Relaxed structures from a DFT study of a Si dangling bond (backed by three Si, a centre of the Pb family) near the interface of SiO2 on Si0.75Ge0.25(110) strained to Si

They can include metastable forms and reference structures, such as a clean host or a free molecule. Learned potentials proposed many of the starting structures, and made any amorphous part.

A reaction's end (Ge24H7O73Si128, charge -1), relaxed in r2SCAN:
232
Lattice="10.8886 0 0 0 11.5491 0 -0.1192 0.8476 31.2664" pbc="T T T"
Si 1.555 4.055 0.537
Si 1.504 0.306 0.637
Si 7.948 2.159 0.628
Si 2.867 6.022 0.684
Si 7.973 6.084 0.651
Si 1.47 7.883 0.65
Si 2.72 9.86 0.734
Si 6.667 0.206 0.769
Si 2.947 2.149 0.778
Si 6.695 4.134 0.845
Si 8.098 9.925 0.81
Si 6.716 8.039 0.876
H 4.153 0.288 1.171
Si 0.045 4.108 2.449
Si 0 0.299 2.514
Si 5.145 0.253 2.496
Si 9.502 2.206 2.462
Si 9.513 6.011 2.474
Ge 0.017 7.946 2.572
Si 9.54 9.919 2.641
Si 4.032 6.047 2.717
Si 3.959 9.84 2.732
Si 4.033 2.251 2.823
Ge 5.418 4.149 2.827
Ge 5.399 7.977 2.825
Si 1.246 0.269 4.545
Si 6.69 0.279 4.472
Si 8.13 2.153 4.452
Si 1.276 4.16 4.502
Si 8.213 6.033 4.505
Si 2.665 6.043 4.607
Si 1.286 7.933 4.621
Ge 8.155 9.934 4.603
Ge 2.607 2.214 4.672
Si 6.874 4.119 4.667
Si 6.847 7.941 4.684
Ge 2.633 9.882 4.669
Si 10.847 0.241 6.503
Si 5.482 0.251 6.501
Ge 9.452 2.159 6.457
Ge 10.857 4.141 6.502
Si 4.083 6.039 6.505
Si 9.496 6.081 6.481
Ge 4.085 2.19 6.599
Si 5.467 4.136 6.551
Si 5.435 7.968 6.57
Si 10.852 7.975 6.558
Si 4.091 9.903 6.57
Si 9.504 9.887 6.567
Ge 8.113 6.058 8.428
Ge 1.343 0.263 8.466
Si 6.775 0.26 8.461
Si 2.707 2.213 8.536
Si 8.12 2.179 8.454
Si 1.336 4.098 8.479
Si 6.77 4.094 8.49
Ge 2.715 6.044 8.472
Si 1.339 7.994 8.476
Si 6.746 8.006 8.527
Si 2.742 9.872 8.503
Si 8.142 9.9 8.49
Si 9.483 2.182 10.384
Si -0.014 4.08 10.406
Si 4.075 6.081 10.428
Ge 9.541 6.058 10.397
Si 0.015 8.017 10.429
Si 9.509 9.898 10.408
Si -0.036 11.817 10.434
Ge 5.409 11.811 10.435
Si 4.01 2.194 10.473
Ge 5.414 4.118 10.458
Si 5.426 7.985 10.48
Si 4.033 9.862 10.474
Si 8.131 2.189 12.319
Si 2.677 2.184 12.4
Si 1.314 4.097 12.352
Si 6.779 4.091 12.413
Ge 8.135 6.05 12.386
Ge 2.673 6.061 12.35
Si 1.304 8.018 12.408
Si 6.742 7.99 12.436
Si 2.705 9.899 12.422
Ge 8.16 9.897 12.384
Si 1.339 11.803 12.359
Si 6.771 11.832 12.399
Si 4.053 2.168 14.311
Ge 9.516 2.215 14.254
Si 0.006 4.15 14.3
Si 5.423 4.07 14.332
Ge 4.095 6.064 14.331
Si 9.526 6.061 14.313
Ge 0.013 11.779 14.35
Si 5.418 11.823 14.325
Si -0.031 7.979 14.357
Si 5.424 8.03 14.397
Si 4.029 9.918 14.393
Si 9.481 9.864 14.376
Si 1.452 4.097 16.161
Ge 8.076 6.052 16.207
Si 2.774 2.165 16.27
Ge 8.198 2.192 16.276
Si 6.734 4.09 16.272
Si 2.726 6.033 16.267
Si 8.077 9.906 16.265
Si 1.347 11.846 16.341
Si 6.752 11.825 16.26
Ge 1.303 7.971 16.367
Si 6.688 8.017 16.393
Si 2.709 9.922 16.384
Si 0.185 4.193 18.078
Si 9.514 5.939 18.065
Si 4.108 2.178 18.222
Si 9.66 2.326 18.188
Si 5.436 4.109 18.24
Si 4.028 5.992 18.208
Si 9.407 9.968 18.176
Si 5.452 11.797 18.219
Si 10.665 7.973 18.259
Si -0.038 11.811 18.268
Si 5.288 7.944 18.371
Si 4 9.973 18.387
H 3.189 2.165 19.401
O 8.625 2.754 19.405
O 8.599 5.506 19.376
O 1.039 4.338 19.501
O 6.435 11.74 19.544
O 6.379 4.109 19.603
O 3.091 5.999 19.564
O 8.522 10.102 19.569
O 0.851 11.584 19.639
O 6.098 7.674 19.805
O 3.126 10.273 19.769
Si 7.957 4.131 19.949
Si 1.907 5.343 20.436
Si 0.274 7.927 20.541
Si 7.425 10.864 20.471
Si 1.772 10.65 20.592
O 1.004 6.549 21.024
O 1.077 9.255 21.017
H 9.839 7.966 21.191
Si 6.108 8.194 21.332
O 6.643 9.723 21.312
O 8.248 4.135 21.513
O 8.093 11.896 21.52
O 2.515 4.517 21.672
O 4.628 8.223 22.006
O 1.974 11.471 21.959
O 6.989 7.219 22.302
O 3.118 2.11 22.596
O 4.971 3.995 22.582
Si 3.374 3.701 22.742
Si 7.715 0.844 23.013
O 6.625 2.028 23.01
Si 8.73 4.609 22.959
O 9.192 6.169 23.017
Si 2.103 0.988 23.166
O 9.982 3.727 23.442
Si 8.111 7.288 23.49
O 0.727 1.703 23.641
Si 6.096 3.424 23.615
Si 4.454 8.344 23.615
O 8.425 8.884 23.646
O 9.053 1.282 23.777
O 7.025 11.179 23.793
O 7.383 4.382 23.854
O 3.211 9.284 23.989
Si 10.228 2.304 24.182
O 4.14 6.867 24.221
O 5.831 8.935 24.246
O 2.946 4.076 24.267
Si 7.239 9.723 24.414
O 2.7 11.781 24.471
O 0.795 10.089 24.836
O 5.34 3.266 25.048
H 0.357 9.244 24.956
Si 2.395 10.272 24.986
O 7.843 6.875 25.054
Si 3.895 3.801 25.564
O 10.137 2.562 25.783
Si 3.624 6.699 25.754
O 2.019 6.949 25.836
O 7.618 9.924 25.969
O 10.312 7.2 26.117
O 9.109 4.921 26.337
O 4.019 5.234 26.318
Si 8.834 6.515 26.294
O 3.233 2.685 26.502
O 2.876 10.026 26.515
H 6.731 12.257 26.531
O 4.376 7.848 26.59
Si 0.827 7.04 26.925
Si 9.475 3.467 26.956
Si 6.8 10.878 27.015
O 5.324 10.279 27.161
Si 4.086 9.28 27.294
O 8.126 2.836 27.599
O 8.161 7.094 27.638
O 1.374 1.308 27.806
Si 2.65 2.284 27.947
O 0.87 5.757 27.872
O 1.069 8.306 27.883
O 10.483 3.588 28.217
O 7.501 10.815 28.465
O 9.87 12.011 28.567
O 2.183 3.641 28.703
O 9.729 9.406 28.673
O 3.766 1.502 28.817
Si 0.799 4.469 28.829
O 7.441 5.003 28.9
O 3.879 8.907 28.855
O 5.897 2.966 28.996
Si 7.446 3.403 28.964
Si 7.451 6.598 29.002
Si 0.546 12.119 28.981
O 5.936 7.175 29.078
Si 0.396 9.172 29.058
O 1.135 10.613 29.131
Si 8.963 10.77 29.104
Si 4.843 2.104 29.869
Si 4.78 8.004 29.867
O 8.284 2.936 30.28
O 8.327 7.027 30.306
O 0.663 1.326 30.406
O 0.565 4.88 30.369
O 0.496 8.482 30.51
O 5.703 0.947 30.596
O 3.792 6.99 30.654
O 8.911 10.813 30.71
O 4.033 3.061 30.893
O 5.529 9.008 30.883
H 3.573 10.734 30.881
H 5.607 5.041 30.99

A reaction's end (Ge24H7O73Si128, charge -1), relaxed in r2SCAN:
232
Lattice="10.8886 0 0 0 11.5491 0 -0.1192 0.8476 31.2664" pbc="T T T"
Si 2.933 9.911 0.523
Si 1.575 0.256 0.645
Si 1.485 4.123 0.593
Si 1.554 8.023 0.649
Si 7.971 2.192 0.692
Si 2.841 6.068 0.704
Si 7.985 6.132 0.662
Si 2.869 2.229 0.814
Si 8.037 9.973 0.817
Si 6.636 0.291 0.917
Si 6.725 4.171 0.857
Si 6.688 8.057 0.851
Si 0.029 0.316 2.492
Si 9.524 2.218 2.497
Si 0.008 4.153 2.494
Si 9.506 6.066 2.492
Ge 0.038 7.984 2.535
Si 3.915 9.934 2.63
Si 9.541 9.948 2.613
Si 4.031 6.068 2.723
Si 5.315 0.246 2.814
Si 4.054 2.206 2.805
Ge 5.411 4.149 2.817
Ge 5.355 8.047 2.794
Si 1.238 0.276 4.542
Si 8.15 2.213 4.477
Si 1.292 4.184 4.508
Si 8.19 6.074 4.501
Si 6.774 0.306 4.628
Si 2.665 6.077 4.611
Si 1.297 7.979 4.598
Ge 2.664 9.923 4.637
Ge 8.182 9.924 4.597
Ge 2.607 2.215 4.653
Si 6.856 4.153 4.671
Si 6.808 7.974 4.659
Si 10.849 0.261 6.508
Ge 9.462 2.184 6.486
Ge 10.861 4.169 6.501
Si 4.078 6.065 6.509
Si 9.492 6.11 6.469
Si -0.025 7.997 6.543
Si 5.453 0.271 6.573
Ge 4.07 2.222 6.596
Si 5.461 4.162 6.56
Si 5.43 7.994 6.571
Si 4.074 9.916 6.578
Si 9.508 9.905 6.577
Ge 8.119 6.077 8.426
Ge 1.34 0.278 8.472
Si 6.788 0.28 8.498
Si 2.696 2.233 8.537
Si 8.122 2.204 8.473
Si 1.329 4.121 8.484
Si 6.77 4.117 8.495
Ge 2.712 6.065 8.476
Si 1.332 8.01 8.477
Si 6.745 8.021 8.524
Si 2.736 9.886 8.514
Si 8.144 9.912 8.497
Si 9.485 2.198 10.398
Si -0.016 4.097 10.414
Si 4.072 6.096 10.431
Ge 9.538 6.073 10.402
Si 0.014 8.03 10.433
Si 9.51 9.911 10.414
Si -0.037 11.831 10.44
Si 4.006 2.212 10.471
Ge 5.413 4.135 10.461
Si 5.426 7.999 10.48
Si 4.029 9.873 10.482
Ge 5.401 11.825 10.452
Si 8.129 2.199 12.325
Si 2.675 2.195 12.402
Si 1.314 4.109 12.356
Si 6.778 4.102 12.416
Ge 2.673 6.073 12.354
Ge 8.133 6.06 12.39
Si 1.303 8.028 12.411
Si 6.74 8 12.437
Si 2.704 9.908 12.43
Ge 8.159 9.906 12.387
Si 1.34 11.813 12.363
Si 6.771 11.841 12.407
Si 4.053 2.175 14.312
Ge 9.515 2.221 14.257
Si 5.422 4.077 14.335
Si 0.005 4.156 14.301
Ge 4.097 6.071 14.332
Si 9.524 6.068 14.317
Si 5.416 11.829 14.331
Si -0.031 7.985 14.359
Si 5.423 8.038 14.397
Si 4.027 9.925 14.401
Si 9.482 9.87 14.376
Ge 0.014 11.786 14.353
Si 1.454 4.099 16.158
Ge 8.072 6.056 16.209
Si 2.777 2.168 16.272
Ge 8.196 2.194 16.275
Si 6.733 4.092 16.274
Si 2.726 6.035 16.264
Si 8.078 9.91 16.263
Si 1.351 11.849 16.344
Si 6.751 11.828 16.265
Ge 1.306 7.973 16.367
Si 6.688 8.022 16.391
Si 2.711 9.924 16.392
Si 0.182 4.189 18.07
Si 9.511 5.935 18.063
Si 4.112 2.179 18.226
Si 9.66 2.32 18.183
Si 5.436 4.111 18.245
Si 4.027 5.993 18.203
Si 9.414 9.962 18.167
Si 5.455 11.796 18.227
Si 10.665 7.966 18.254
Si -0.035 11.808 18.269
Si 5.287 7.945 18.367
Si 4 9.975 18.398
H 3.189 2.167 19.402
O 8.619 2.746 19.393
O 8.605 5.499 19.379
O 1.039 4.333 19.489
O 6.444 11.732 19.548
O 6.381 4.112 19.606
O 3.084 6.005 19.555
O 8.529 10.09 19.559
O 0.849 11.579 19.642
O 6.108 7.661 19.791
O 3.125 10.275 19.779
Si 7.96 4.123 19.948
Si 1.905 5.338 20.426
Si 0.268 7.915 20.536
Si 7.436 10.85 20.467
Si 1.765 10.642 20.599
O 0.998 6.537 21.019
O 1.072 9.242 21.009
H 9.833 7.951 21.186
Si 6.118 8.175 21.321
O 6.657 9.702 21.301
O 8.263 4.108 21.509
O 8.116 11.874 21.516
O 2.518 4.506 21.653
O 4.636 8.21 21.988
O 1.948 11.45 21.975
O 6.994 7.188 22.282
O 3.09 2.091 22.571
O 4.966 3.957 22.558
Si 3.367 3.677 22.72
Si 7.719 0.812 23.009
O 6.631 1.997 22.989
Si 8.727 4.577 22.963
O 9.192 6.136 23.019
Si 2.091 0.971 23.176
O 9.968 3.689 23.46
Si 8.108 7.256 23.48
Si 6.09 3.389 23.594
Si 4.452 8.319 23.598
O 8.432 8.85 23.621
O 0.719 1.675 23.676
O 9.043 1.244 23.801
O 7.369 4.355 23.841
O 7.01 11.139 23.758
O 3.229 9.285 23.975
Si 10.214 2.272 24.21
O 2.939 4.048 24.244
O 4.077 6.838 24.165
O 5.843 8.884 24.232
Si 7.247 9.689 24.388
O 2.724 11.777 24.472
O 0.824 10.092 24.847
O 5.33 3.22 25.022
O 7.824 6.85 25.043
H 0.371 9.258 24.988
Si 2.425 10.265 24.988
Si 3.892 3.774 25.538
Si 3.594 6.658 25.71
O 10.111 2.539 25.81
O 1.993 6.906 25.864
O 7.665 9.918 25.93
O 10.284 7.184 26.095
O 9.073 4.897 26.34
O 4.024 5.208 26.276
Si 8.81 6.495 26.288
H 6.632 12.203 26.448
O 3.226 2.688 26.5
O 4.39 7.797 26.504
O 2.925 10.003 26.508
Si 0.786 7.063 26.933
Si 9.453 3.454 26.98
Si 6.808 10.847 26.968
O 5.394 10.126 27.142
Si 4.109 9.193 27.266
O 8.145 7.077 27.636
O 8.12 2.809 27.651
O 1.376 1.388 27.831
O 1.013 8.369 27.836
Si 2.642 2.371 27.964
O 0.771 5.838 27.955
O 10.466 3.609 28.233
O 7.518 10.895 28.412
O 9.884 12.072 28.585
O 2.167 3.75 28.674
O 9.717 9.467 28.74
O 3.853 8.727 28.793
O 3.764 1.654 28.867
Si 0.756 4.516 28.859
Si 7.491 3.387 29.037
O 7.587 4.983 28.984
Si 7.476 6.578 29.022
Si 0.563 12.168 28.994
O 5.923 3.027 29.101
O 5.924 7.045 29.081
Si 0.405 9.231 29.052
O 1.153 10.663 29.065
Si 8.954 10.847 29.111
H 4.931 11.013 29.193
H 4.379 10.904 29.67
Si 4.771 7.902 29.85
Si 4.803 2.24 29.957
O 8.326 7.089 30.315
O 0.689 1.335 30.436
O 8.306 2.871 30.35
O 0.524 4.873 30.415
O 0.572 8.571 30.51
O 3.786 6.927 30.685
O 8.823 10.94 30.709
O 5.565 1.122 30.828
O 5.547 8.93 30.821
O 3.96 3.201 30.943
H 5.645 5.05 30.996

A reaction's end (Ge24H7O73Si128, charge -1), relaxed in HSE06:
232
Lattice="10.8886 0 0 0 11.5491 0 -0.1192 0.8476 31.2664" pbc="T T T"
Si 1.635 4.279 0.5
Si 3.063 6.348 0.634
Si 1.511 0.366 0.651
Si 7.933 2.167 0.677
Si 7.969 6.069 0.659
Si 1.372 7.927 0.691
Si 2.672 9.887 0.731
Si 2.882 2.277 0.777
H 3.945 7.655 0.785
Si 6.701 8.011 0.829
Si 8.04 9.931 0.824
Si 6.621 0.222 0.886
Si 6.675 4.137 0.871
Si 0.079 4.158 2.414
Si -0.005 0.329 2.516
Si 9.521 2.248 2.471
Si 9.495 6.011 2.491
Ge 10.842 7.972 2.608
Si 9.514 9.959 2.637
Si 3.965 9.884 2.698
Si 5.315 0.235 2.8
Si 4.032 2.175 2.788
Ge 5.38 4.121 2.844
Si 3.979 6.025 2.773
Ge 5.356 7.96 2.782
Si 1.225 0.274 4.55
Si 8.156 2.211 4.467
Si 1.262 4.163 4.494
Si 8.184 6.051 4.502
Si 6.768 0.31 4.623
Ge 2.597 2.207 4.647
Si 1.282 7.941 4.622
Ge 2.629 9.902 4.644
Ge 8.162 9.928 4.616
Si 6.848 4.136 4.68
Si 2.645 6.034 4.659
Si 6.814 7.962 4.653
Si 10.841 0.248 6.515
Ge 9.451 2.17 6.486
Ge 10.85 4.152 6.497
Si 4.071 6.052 6.531
Si 9.485 6.095 6.465
Si 5.443 0.268 6.564
Ge 4.059 2.215 6.594
Si 5.455 4.15 6.566
Si 5.429 7.978 6.56
Si 10.849 7.987 6.557
Si 4.074 9.903 6.564
Si 9.501 9.897 6.585
Ge 8.11 6.069 8.42
Ge 1.338 0.271 8.472
Si 6.778 0.27 8.49
Si 2.689 2.229 8.536
Si 8.111 2.192 8.471
Si 1.322 4.113 8.482
Si 6.763 4.105 8.497
Ge 2.707 6.058 8.492
Si 1.326 8.004 8.48
Si 6.734 8.014 8.519
Si 2.732 9.877 8.502
Si 8.134 9.903 8.498
Si 9.479 2.191 10.391
Si -0.022 4.089 10.409
Si 4.068 6.093 10.442
Ge 9.535 6.068 10.393
Si 0.009 8.028 10.432
Si 9.502 9.906 10.412
Ge 5.393 11.818 10.444
Si 10.845 11.824 10.435
Si 3.999 2.207 10.467
Ge 5.407 4.129 10.462
Si 5.422 7.992 10.477
Si 4.025 9.863 10.47
Si 8.126 2.196 12.317
Si 1.31 4.105 12.349
Si 2.669 2.191 12.393
Si 6.776 4.097 12.412
Ge 2.667 6.071 12.36
Ge 8.13 6.058 12.382
Si 1.298 8.028 12.406
Si 6.736 7.997 12.433
Si 2.701 9.904 12.416
Ge 8.155 9.904 12.386
Si 1.337 11.807 12.352
Si 6.767 11.84 12.399
Ge 9.518 2.221 14.245
Si 4.05 2.175 14.297
Si 5.418 4.074 14.326
Si 0.006 4.158 14.295
Ge 4.094 6.071 14.336
Si 9.526 6.068 14.305
Ge 0.013 11.782 14.342
Si 5.412 11.83 14.319
Si -0.033 7.985 14.353
Si 5.422 8.04 14.392
Si 4.026 9.924 14.384
Si 9.479 9.867 14.375
Si 1.458 4.103 16.149
Ge 8.072 6.059 16.192
Si 6.751 11.83 16.247
Si 2.778 2.172 16.254
Ge 8.199 2.196 16.263
Si 6.737 4.092 16.255
Si 2.727 6.039 16.272
Si 8.072 9.913 16.259
Si 1.356 11.853 16.324
Ge 1.299 7.976 16.363
Si 6.684 8.025 16.386
Si 2.708 9.926 16.37
Si 9.512 5.94 18.049
Si 0.191 4.201 18.065
Si 4.116 2.182 18.2
Si 9.671 2.331 18.167
Si 5.449 4.106 18.223
Si 4.039 5.985 18.206
Si 10.65 7.979 18.246
Si 9.408 9.983 18.163
Si -0.029 11.819 18.243
Si 5.451 11.797 18.203
Si 5.285 7.948 18.366
Si 3.998 9.978 18.372
H 3.197 2.175 19.376
O 8.641 2.75 19.384
O 8.604 5.496 19.355
O 1.044 4.347 19.484
O 6.428 11.732 19.527
O 6.395 4.096 19.579
O 3.119 5.965 19.567
O 8.541 10.143 19.559
O 0.856 11.595 19.611
O 3.125 10.289 19.747
O 6.105 7.686 19.791
Si 7.97 4.12 19.931
Si 1.914 5.34 20.429
Si 0.281 7.932 20.521
Si 7.428 10.879 20.46
Si 1.771 10.662 20.568
O 1.025 6.562 20.991
O 1.079 9.264 20.977
H 9.857 7.962 21.19
Si 6.129 8.197 21.321
O 6.666 9.721 21.29
O 8.269 4.119 21.491
O 8.069 11.921 21.512
O 2.489 4.519 21.68
O 1.952 11.474 21.939
O 4.652 8.223 21.992
O 7.013 7.224 22.286
O 3.068 2.111 22.584
O 4.937 3.969 22.577
Si 3.342 3.692 22.747
Si 8.715 4.595 22.946
Si 7.691 0.835 23.015
O 6.599 2.015 23.035
O 9.188 6.15 23.004
Si 2.065 0.982 23.154
O 9.943 3.704 23.463
Si 8.118 7.273 23.491
O 0.686 1.682 23.628
Si 6.069 3.42 23.611
Si 4.469 8.343 23.599
O 8.442 8.864 23.657
O 9.021 1.264 23.794
O 7.349 4.39 23.81
O 7.012 11.148 23.761
O 3.255 9.319 23.96
Si 10.198 2.282 24.196
O 4.106 6.878 24.198
O 5.859 8.896 24.23
O 2.926 4.06 24.274
Si 7.25 9.707 24.405
O 2.667 11.783 24.456
O 0.809 10.041 24.789
H 0.396 9.184 24.89
Si 2.399 10.264 24.959
O 5.328 3.29 25.051
O 7.864 6.847 25.052
Si 3.882 3.818 25.57
Si 3.625 6.732 25.745
O 10.13 2.525 25.799
O 2.035 7.031 25.872
O 7.619 9.946 25.955
O 10.331 7.141 26.099
O 9.092 4.867 26.32
O 3.998 5.261 26.299
Si 8.854 6.464 26.284
H 6.724 0.75 26.414
O 3.249 2.703 26.528
O 4.423 7.883 26.532
O 2.869 10.015 26.488
Si 0.826 7.046 26.945
Si 9.485 3.439 26.977
Si 6.791 10.942 26.953
O 5.315 10.346 27.092
Si 4.115 9.305 27.247
O 8.159 2.794 27.654
O 8.223 7.021 27.65
O 1.398 1.298 27.829
O 0.93 5.739 27.844
O 0.961 8.295 27.942
Si 2.664 2.285 27.968
O 10.504 3.61 28.219
O 7.478 10.952 28.408
O 9.874 12.059 28.586
O 2.193 3.63 28.729
O 9.646 9.469 28.705
O 3.78 1.51 28.842
Si 0.827 4.483 28.835
O 3.937 8.917 28.799
O 7.443 4.944 28.928
Si 7.482 3.351 29.023
Si 7.461 6.54 28.989
O 5.949 7.103 28.961
Si 0.548 12.129 29.001
O 5.954 2.858 29.102
Si 0.304 9.194 29.096
O 1.089 10.61 29.15
Si 8.911 10.856 29.102
Si 4.818 7.947 29.773
Si 4.816 2.089 29.942
O 8.3 6.978 30.313
O 0.676 1.341 30.419
O 8.313 2.911 30.351
O 0.601 4.923 30.363
O 3.794 6.892 30.463
O 0.367 8.55 30.568
O 5.687 8.936 30.718
O 8.799 10.926 30.702
O 5.529 0.929 30.807
O 4.001 3.062 30.932
H 3.507 10.742 30.863
H 5.595 5.033 31.01

A reaction's end (Ge24H7O73Si128, charge -1), relaxed in HSE06:
232
Lattice="10.8886 0 0 0 11.5491 0 -0.1192 0.8476 31.2664" pbc="T T T"
Si 2.945 9.909 0.534
Si 1.49 4.119 0.601
Si 1.582 0.248 0.671
Si 7.969 2.196 0.714
Si 2.839 6.071 0.713
Si 7.98 6.135 0.673
Si 1.556 8.028 0.665
Si 2.871 2.224 0.833
Si 8.027 9.977 0.825
Si 6.63 0.295 0.931
Si 6.725 4.174 0.876
Si 6.682 8.059 0.862
Si 0.026 0.316 2.506
Si 9.526 2.219 2.512
Si 0.006 4.155 2.497
Si 9.504 6.066 2.499
Ge 0.036 7.985 2.546
Si 3.909 9.936 2.649
Si 9.539 9.95 2.617
Si 4.027 6.07 2.732
Si 5.31 0.245 2.827
Si 4.057 2.207 2.818
Ge 5.41 4.153 2.835
Ge 5.349 8.05 2.807
Si 8.149 2.212 4.484
Si 1.289 4.189 4.51
Si 8.192 6.075 4.506
Si 1.233 0.276 4.552
Si 6.774 0.307 4.634
Si 2.663 6.078 4.617
Si 1.296 7.979 4.608
Ge 8.182 9.925 4.601
Ge 2.602 2.216 4.66
Si 6.861 4.155 4.683
Si 6.809 7.972 4.667
Ge 2.66 9.925 4.652
Si 10.847 0.26 6.514
Ge 9.461 2.183 6.491
Ge 10.859 4.171 6.503
Si 4.08 6.066 6.51
Si 9.492 6.114 6.471
Si -0.026 7.999 6.549
Si 5.455 0.272 6.578
Ge 4.072 2.223 6.599
Si 5.463 4.164 6.565
Si 5.431 7.994 6.575
Si 4.078 9.916 6.585
Si 9.508 9.905 6.581
Ge 8.118 6.079 8.425
Ge 1.343 0.278 8.473
Si 6.79 0.28 8.499
Si 2.697 2.235 8.538
Si 8.121 2.204 8.475
Si 1.33 4.121 8.485
Si 6.77 4.116 8.496
Ge 2.712 6.066 8.474
Si 1.333 8.013 8.477
Si 6.744 8.024 8.526
Si 2.739 9.885 8.516
Si 8.143 9.913 8.497
Si -0.038 0.282 10.437
Si 9.486 2.198 10.395
Si -0.015 4.095 10.411
Si 4.073 6.1 10.428
Ge 9.542 6.074 10.397
Si 0.016 8.034 10.43
Si 9.511 9.912 10.41
Ge 5.4 11.825 10.45
Si 4.005 2.213 10.469
Ge 5.411 4.136 10.46
Si 5.427 8 10.48
Si 4.03 9.871 10.481
Si 8.13 2.2 12.318
Si 1.316 4.109 12.349
Ge 2.672 6.076 12.348
Si 2.673 2.194 12.395
Si 6.78 4.101 12.41
Ge 8.134 6.062 12.384
Si 1.303 8.032 12.405
Si 6.741 8.001 12.434
Si 2.705 9.908 12.425
Ge 8.16 9.908 12.382
Si 1.342 11.812 12.355
Si 6.772 11.843 12.403
Ge 9.52 2.222 14.245
Si 4.054 2.175 14.298
Si 5.42 4.075 14.322
Si 0.008 4.159 14.292
Ge 4.099 6.073 14.324
Si 9.53 6.07 14.306
Ge 0.016 11.784 14.344
Si 5.416 11.83 14.322
Si -0.029 7.987 14.35
Si 5.424 8.043 14.391
Si 4.029 9.926 14.392
Si 9.483 9.869 14.371
Si 1.461 4.099 16.143
Ge 8.07 6.06 16.191
Si 2.782 2.169 16.255
Ge 8.198 2.195 16.261
Si 6.737 4.092 16.251
Si 2.728 6.037 16.257
Si 8.076 9.912 16.253
Si 6.752 11.828 16.252
Si 1.357 11.851 16.329
Ge 1.305 7.974 16.358
Si 6.685 8.027 16.386
Si 2.711 9.926 16.378
Si 9.512 5.934 18.042
Si 0.188 4.194 18.052
Si 4.12 2.18 18.202
Si 9.669 2.325 18.163
Si 5.447 4.107 18.217
Si 4.036 5.986 18.191
Si 10.655 7.97 18.239
Si 9.414 9.972 18.155
Si -0.029 11.813 18.248
Si 5.455 11.794 18.211
Si 5.281 7.947 18.362
Si 3.995 9.98 18.384
H 3.201 2.176 19.377
O 8.641 2.746 19.38
O 8.611 5.492 19.355
O 1.039 4.34 19.47
O 3.105 5.973 19.544
O 8.538 10.116 19.547
O 6.436 11.723 19.533
O 6.396 4.1 19.57
O 0.851 11.589 19.62
O 6.092 7.67 19.788
O 3.123 10.292 19.76
Si 7.97 4.118 19.925
Si 1.911 5.334 20.41
Si 0.276 7.918 20.516
Si 7.435 10.856 20.456
Si 1.762 10.652 20.578
O 1.019 6.548 20.987
O 1.075 9.249 20.973
H 9.852 7.947 21.183
Si 6.12 8.181 21.317
O 6.668 9.7 21.284
O 8.26 4.111 21.486
O 8.096 11.884 21.51
O 2.5 4.504 21.647
O 4.644 8.221 21.992
O 1.923 11.451 21.961
O 6.996 7.196 22.278
O 4.94 3.933 22.546
O 3.048 2.09 22.559
Si 3.342 3.669 22.712
Si 8.706 4.573 22.945
Si 7.701 0.806 23.006
O 6.614 1.988 22.998
O 9.177 6.127 23.011
Si 2.059 0.967 23.167
O 9.934 3.677 23.455
Si 8.104 7.252 23.481
Si 6.068 3.383 23.583
Si 4.457 8.326 23.6
O 8.434 8.842 23.624
O 0.687 1.666 23.671
O 7 11.125 23.744
O 9.02 1.235 23.805
O 7.339 4.36 23.807
O 3.251 9.309 23.972
Si 10.187 2.266 24.21
O 2.926 4.043 24.235
O 4.056 6.854 24.164
O 5.854 8.868 24.235
Si 7.25 9.683 24.384
O 2.7 11.783 24.461
O 0.839 10.069 24.855
O 5.316 3.227 25.014
O 7.835 6.845 25.044
H 0.404 9.226 24.974
Si 2.435 10.271 24.988
Si 3.879 3.778 25.528
Si 3.581 6.667 25.709
O 10.087 2.541 25.807
O 1.984 6.916 25.877
O 7.667 9.928 25.92
O 10.281 7.17 26.12
O 9.057 4.893 26.35
O 4.011 5.214 26.259
Si 8.805 6.489 26.3
H 6.615 12.202 26.437
O 3.217 2.697 26.497
O 4.384 7.799 26.503
O 2.95 10.015 26.503
Si 9.451 3.456 26.988
Si 0.785 7.067 26.953
Si 6.814 10.851 26.962
O 5.413 10.115 27.159
Si 4.121 9.194 27.268
O 8.133 7.07 27.644
O 8.131 2.813 27.681
O 1.396 1.385 27.859
O 1.004 8.375 27.85
Si 2.654 2.378 27.968
O 0.79 5.849 27.977
O 10.483 3.622 28.221
O 7.543 10.916 28.392
O 9.905 12.075 28.611
O 2.176 3.754 28.673
O 3.865 8.724 28.792
O 9.723 9.476 28.766
O 3.791 1.676 28.858
Si 0.769 4.518 28.864
O 7.596 4.987 29.006
Si 7.474 6.578 29.035
Si 0.581 12.166 29.019
O 5.938 3.039 29.136
Si 7.503 3.394 29.066
O 5.924 7.039 29.098
Si 0.408 9.235 29.072
O 1.164 10.661 29.085
Si 8.961 10.858 29.12
H 4.888 11.031 29.178
H 4.369 10.909 29.691
Si 4.773 7.903 29.859
Si 4.81 2.247 29.971
O 8.319 7.091 30.329
O 8.315 2.887 30.379
O 0.54 4.861 30.421
O 0.705 1.325 30.462
O 0.578 8.578 30.527
O 3.784 6.938 30.697
O 8.794 10.95 30.712
O 5.563 1.126 30.843
O 5.549 8.928 30.829
O 3.952 3.192 30.955
H 5.64 5.046 31.02
